{"compound": "rutile TiO2", "space_group": "P42/mnm", "system": "Os on Ti's site, charge +3, spin 1/2, about D2h symmetry, nucleus: Ti with 6 O at 1.91 to 2.09 Å, 3.64 Å from the atom with the most spin, mean of 4 alike", "method": "PBEsol on HSE06 geometries", "remark": "hardly checked against measurements for such a metal", "isotropic HFCC of titanium-47 [MHz]": -3.56, "A_dip(⁴⁷Ti) (A∥ = A_iso + 2A_dip) [MHz]": -0.45}